According to HSE06+D3(BJ), ZrSnPt3Se10 (No. 156) has an average DOS within approximately ±0.4 eV of the Fermi level of 0.081 states/eV per atom.

According to rVV10, As_Si in UOs2Si2 (No. 69) (substitution level 1/16) has an average DOS within approximately ±0.4 eV of the Fermi level of 0.890 states/eV per atom, a total spin moment per cell of 0.006 μB and a largest atomic spin magnetic moment of 1.639 μB.

According to PBEsol, a neutral Zn vacancy in Pd2Au5Zn (Pbam) (32-atom cell) has an average DOS within approximately ±0.4 eV of the Fermi level of 0.325 states/eV per atom.

At the PBEsol level, Sr2Pt4Zn3Ga (No. 21) shows an average DOS within approximately ±0.4 eV of the Fermi level of 0.334 states/eV per atom.

According to r²SCAN, Ba3Fe2PbO9 (P-3m1) has an average DOS within approximately ±0.4 eV of the Fermi level of 0.128 states/eV per atom, a spin polarisation near the Fermi level of 59.28 % and a largest atomic spin magnetic moment of 3.451 μB.

At the r2SCAN+SOC level, TiHf2NbO8 (No. 25) shows an average DOS within approximately ±0.4 eV of the Fermi level of 0.150 states/eV per atom.

According to r²SCAN, Nb_Ga in FeCo2Ga (No. 225) (substitution level 1/8) has an average DOS within approximately ±0.4 eV of the Fermi level of 0.360 states/eV per atom, a spin polarisation near the Fermi level of 2.66 %, a total spin moment per cell of 42.07 μB and a largest atomic spin magnetic moment of 3.028 μB.

According to r2SCAN+rVV10, TaWS4 (No. 187) has an average DOS within approximately ±0.4 eV of the Fermi level of 0.333 states/eV per atom.

According to r2SCAN-L, SrCoSi (No. 129) has an average DOS within approximately ±0.4 eV of the Fermi level of 0.605 states/eV per atom.

At the r²SCAN level, Hg_Au in PdAu (No. 166) (substitution level 1/16) shows an average DOS within approximately ±0.4 eV of the Fermi level of 0.614 states/eV per atom.

According to vdW-DF, Mg4LaZn8 (No. 12) has an average DOS within approximately ±0.4 eV of the Fermi level of 0.300 states/eV per atom.

At the N12 level, NbPt9Zn2 (P4/mmm) shows an average DOS within approximately ±0.4 eV of the Fermi level of 0.638 states/eV per atom.